Computed values

[r2SCAN meta-GGA] TaNb₂WC₄ (R3m, No. 160), (112̄0) surface plane, thickness t = 6.3 Å: nearest-neighbor distance averaged over all atoms = 2.086 Å, z_max − z_min of the slab's atomic positions = 4.855 Å, shortest interatomic distance = 2.007 Å
[r2SCAN meta-GGA] Ni₂Zr₃Ge₄ (C2/m, No. 12), (0 1 0) surface plane, thickness t = 8.0 Å: nearest-neighbor distance averaged over all atoms = 2.459 Å, z_max − z_min of the slab's atomic positions = 6.308 Å, shortest interatomic distance = 2.255 Å
[r2SCAN meta-GGA] Y6AsSe5 (C2/m), (010) surface, 18.1 Å film: nearest-neighbor distance averaged over all atoms = 2.826 Å, z_max − z_min of the slab's atomic positions = 16.55 Å, shortest interatomic distance = 2.746 Å
[GGA-PBEsol] Pd3Au2In2Sn (R3m), (11-20) surface, 4.4 Å film: nearest-neighbor distance averaged over all atoms = 2.666 Å, z_max − z_min of the slab's atomic positions = 2.987 Å, shortest interatomic distance = 2.625 Å
[r2SCAN meta-GGA] HfZrVN₃ (Imm2, No. 44), (0 1 0) surface plane, thickness t = 6.7 Å: nearest-neighbor distance averaged over all atoms = 2.171 Å, z_max − z_min of the slab's atomic positions = 4.558 Å, shortest interatomic distance = 2.105 Å
[r2SCAN meta-GGA] MoVC2 (P-3m1), (10-10) surface, 12.4 Å film: nearest-neighbor distance averaged over all atoms = 2.087 Å, z_max − z_min of the slab's atomic positions = 11.19 Å, shortest interatomic distance = 1.984 Å
[HSE06 hybrid DFT] AcZnAsO (P4/nmm, No. 129), (1 0 0) surface plane, thickness t = 6.2 Å: nearest-neighbor distance averaged over all atoms = 2.415 Å, z_max − z_min of the slab's atomic positions = 4.479 Å, shortest interatomic distance = 2.339 Å
[r2SCAN meta-GGA] LaNiRhSn₂ (P4/nmm, No. 129), (1 0 0) surface plane, thickness t = 6.6 Å: nearest-neighbor distance averaged over all atoms = 2.669 Å, z_max − z_min of the slab's atomic positions = 4.876 Å, shortest interatomic distance = 2.442 Å
[r2SCAN meta-GGA] RuAsSe (P2₁/c, No. 14), (0 1 0) surface plane, thickness t = 9.1 Å: nearest-neighbor distance averaged over all atoms = 2.391 Å, z_max − z_min of the slab's atomic positions = 7.737 Å, shortest interatomic distance = 2.312 Å
[HSE06 hybrid DFT] SrInClBr₂ (P2₁/m, No. 11), (0 1 0) surface plane, thickness t = 14.1 Å: nearest-neighbor distance averaged over all atoms = 2.984 Å, z_max − z_min of the slab's atomic positions = 13.04 Å, shortest interatomic distance = 2.846 Å
[HSE06 hybrid DFT] RbNaPb₂As₂ (P3m1, No. 156), (112̄0) surface plane, thickness t = 8.5 Å: nearest-neighbor distance averaged over all atoms = 2.886 Å, z_max − z_min of the slab's atomic positions = 7.498 Å, shortest interatomic distance = 2.672 Å
[r2SCAN meta-GGA] V5Ir4Pt (P4/mmm), (101) surface, 10.7 Å film: nearest-neighbor distance averaged over all atoms = 2.498 Å, z_max − z_min of the slab's atomic positions = 10.01 Å, shortest interatomic distance = 2.336 Å
[r2SCAN meta-GGA] Co2Ni7 (P-31m), (11-20) surface, 4.2 Å film: nearest-neighbor distance averaged over all atoms = 2.368 Å, z_max − z_min of the slab's atomic positions = 3.291 Å, shortest interatomic distance = 2.328 Å
[GGA-PBEsol] RbGeSbBr₆ (P312, No. 149), (112̄0) surface plane, thickness t = 3.6 Å: nearest-neighbor distance averaged over all atoms = 2.689 Å, z_max − z_min of the slab's atomic positions = 3.725 Å, shortest interatomic distance = 2.455 Å
[r2SCAN meta-GGA] CuI2Br (P21/m), (010) surface, 11.9 Å film: nearest-neighbor distance averaged over all atoms = 2.500 Å, z_max − z_min of the slab's atomic positions = 10.68 Å, shortest interatomic distance = 2.408 Å
[r2SCAN meta-GGA] Pt₃Pd₂Cu (P3̄m1, No. 164), (101̄0) surface plane, thickness t = 7.1 Å: nearest-neighbor distance averaged over all atoms = 2.641 Å, z_max − z_min of the slab's atomic positions = 6.072 Å, shortest interatomic distance = 2.563 Å
[r2SCAN meta-GGA] Rh₃In (I4/mmm, No. 139), (1 0 0) surface plane, thickness t = 3.9 Å: nearest-neighbor distance averaged over all atoms = 2.633 Å, z_max − z_min of the slab's atomic positions = 2.778 Å, shortest interatomic distance = 2.582 Å
[HSE06 hybrid DFT] BaCrO₄ (Cmcm, No. 63), (0 0 1) surface plane, thickness t = 15.9 Å: nearest-neighbor distance averaged over all atoms = 1.803 Å, z_max − z_min of the slab's atomic positions = 14.54 Å, shortest interatomic distance = 1.609 Å
[HSE06+D3] ZrSSe (P2/m, No. 10), sheet, N = 4 layers: nearest-neighbor distance averaged over all atoms = 2.597 Å, vertical distance between the top and bottom atoms = 21.55 Å, average interlayer distance d = 6.112 Å
[r2SCAN meta-GGA] RhZn₂Ga (P6₃/mmc, No. 194), (0001) surface plane, thickness t = 11.9 Å: nearest-neighbor distance averaged over all atoms = 2.495 Å, z_max − z_min of the slab's atomic positions = 10.30 Å, shortest interatomic distance = 2.415 Å
[r2SCAN meta-GGA] ordered Zr₀.₅Ti₀.₅Si₂ (Pmma, No. 51), (1 1 0) surface plane, thickness t = 7.6 Å: nearest-neighbor distance averaged over all atoms = 2.474 Å, z_max − z_min of the slab's atomic positions = 6.755 Å, shortest interatomic distance = 2.319 Å
[r2SCAN meta-GGA] V₄W₃Cr (P4/mmm, No. 123), (1 1 0) surface plane, thickness t = 8.5 Å: nearest-neighbor distance averaged over all atoms = 2.530 Å, z_max − z_min of the slab's atomic positions = 6.452 Å, shortest interatomic distance = 2.393 Å
[r2SCAN meta-GGA] RhSb2 (P21/c), (001) surface, 12.0 Å film: nearest-neighbor distance averaged over all atoms = 2.582 Å, z_max − z_min of the slab's atomic positions = 10.10 Å, shortest interatomic distance = 2.511 Å
[r2SCAN+D3(BJ)] GeP (R-3m), sheet, 1 layer: nearest-neighbor distance averaged over all atoms = 2.336 Å, vertical distance between the top and bottom atoms = 4.532 Å, lattice constant a = 3.619 Å